According to one-shot HSE06 on r2SCAN+rVV10 orbitals and geometries, a Pca2_1 HfO₂ (100) slab in vacuum (6 cation layers) (polar axis c, 1×2 cell, bare, doped with 2 N for O and 1 O vacancy per 51 Å² cell, dopants in the second cation layer) (remark: not checked against measurements; the k-mesh can miss a band edge) has an IE (dopant-side face) of 8.08 eV, an E_vac − E_VBM at the far surface of 7.83 eV, a surface electron affinity on the side of the slab closer to the dopants of 3.13 eV, a surface electron affinity on the side of the slab furthest from the dopant atoms of 2.88 eV and a calculated band gap (counting any surface states) of 4.95 eV.
According to HSE06 on r2SCAN+rVV10 geometries, a Pca2_1 Hf₀.₅Zr₀.₅O₂ (001) slab in vacuum (6 cation layers) (polar axis c, Hf and Zr in alternate planes, at -1.5% biaxial strain, with 1 × (OH⁻ added on the positive face and H⁺ added on the negative face) per 26 Å² cell) (remark: this method missed its lab check; sensitive to the arrangement of H; the k-mesh can miss a band edge) has an IP (bulk VBM, P⁺ surface) of 7.53 eV and a bulk-based ionization potential (IP) of the negative polar face of 7.93 eV.
According to one-shot HSE06 on r2SCAN+rVV10 orbitals and geometries, a slab model of the monoclinic ZrO₂ (001) surface (P21/c, free-standing, 6 cation layers) (O → 2 Cl substitution, 1 per 27 Å² on each side) (remark: not checked against measurements; the k-mesh can miss a band edge) has an ionisation potential averaged over the two faces of 9.03 eV, an average electron affinity (EA) of the top and bottom surfaces of 3.91 eV and a calculated band gap (counting any surface states) of 5.13 eV.
According to one-shot HSE06 on r2SCAN+rVV10 orbitals and geometries, an unsupported (001) slab of rutile TiO₂ (space group P42/mnm) containing 10 cation layers (2×2 surface unit cell, area 84 Å², HCl adsorbed on both sides, 4 on each) (remark: not checked against measurements; sensitive to the arrangement of H; the k-mesh can miss a band edge) has an ionisation potential averaged over the two faces of 8.64 eV.